Calculated properties

Task: estimate the PBE result for BaSrHfNbO₆ [F-43m].
Answer: density of states within about 0.2 eV of the Fermi level 0.220 states/eV per atom

Q: What does rev-vdW-DF2 give for MoTiTe₄ [P-6m2]?
A: The density of states within about 0.2 eV of the Fermi level is 0.339 states/eV per atom.

Task: estimate the RPBE result for VPtSSe₃ [P3m1].
Answer: density of states within about 0.2 eV of the Fermi level 0.462 states/eV per atom, spin polarisation near the Fermi level 76.18 % and largest spin moment on one atom 1.425 μB

Q: What does r²SCAN give for Sn₄Ge₃Si₃ [Imm2] (+1.5% uniaxial strain along [001], other dimensions held)?
A: The density of states within about 0.2 eV of the Fermi level is 0.055 states/eV per atom.

Task: estimate the PBE result for Pb [Im-3m].
Answer: density of states within about 0.2 eV of the Fermi level 0.609 states/eV per atom and mean Fermi velocity 12.76 10⁵ m/s

Q: What does PBEsol give for Zr₂InB [P6₃/mmc] (+3% shear strain between [11-20] and [1-100])?
A: The density of states within about 0.2 eV of the Fermi level is 0.726 states/eV per atom, the energy relative to the unstrained cell is 3.377 meV/atom and the shear stress is 1.826 GPa.

Task: estimate the LDA result for a sheet of NiO (on the lattice of SnO).
Answer: density of states within about 0.2 eV of the Fermi level 1.031 states/eV per atom, spin polarisation near the Fermi level 23.27 % and largest spin moment on one atom 0.121 μB

Task: estimate the optB88-vdW result for Au₃CuSn₄ [C2/m].
Answer: density of states within about 0.2 eV of the Fermi level 0.354 states/eV per atom